Rb2YBiSe4 (P2/m)
functional: r²SCAN+rVV10
mh* along a: 0.38 m0
hole eff. mass (b direction): 2.1 m0
effective hole mass along the ab-plane normal: 5.3 m0

Ba4CaMo3O12 (Immm)
functional: r²SCAN+U
hole eff. mass (b direction): 1.9 m0
c-axis hole effective mass: 4.7 m0
mh* along a: 24 m0

BaCO3 (R3m)
functional: r2SCAN meta-GGA
m* of holes parallel to the (001) plane: 2.0 m0
c-axis hole effective mass: 9.0 m0

KAgZnCl4 (P21/m)
functional: r²SCAN+rVV10
hole eff. mass (b direction): 3.6 m0
hole effective mass at 12° from the c axis: 35 m0

Cs3Ca2HgF9 (P-3m1)
functional: r2SCAN meta-GGA
m* of holes parallel to the (001) plane: 14 m0
c-axis hole effective mass: 18 m0

AgHgSI (P2_12_12_1)
functional: r²SCAN+rVV10
hole eff. mass (b direction): 0.84 m0
c-axis hole effective mass: 3.5 m0
mh* along a: 7.1 m0

beta-manganese pyrovanadate
functional: r²SCAN+U
hole effective mass at 9° from the c axis: 1.3 m0
hole eff. mass (b direction): 1.7 m0
effective mass of holes at 9° to the bc-plane normal: 2.8 m0

CaAg2SnSe4 (I222)
functional: r²SCAN+rVV10
c-axis hole effective mass: 0.21 m0
mh* along a: 0.39 m0
hole eff. mass (b direction): 1.2 m0